Calculated properties

* Hg<sub>2</sub>In<sub>30</sub>O<sub>46</sub>(O<sub>2</sub>) in P1: r2SCAN bulk modulus 158 GPa
* CeNbRu<sub>2</sub> in P4/mmm: r2SCAN bulk modulus 162 GPa
* Bi3Zn2Ta3O14 in R-3m, (10-11) surface: r2SCAN surface energy 0.84 J/m²
* Na<sub>2</sub>V<sub>6</sub>C<sub>11</sub> in Fmmm: r2SCAN formation energy -0.27 eV per atom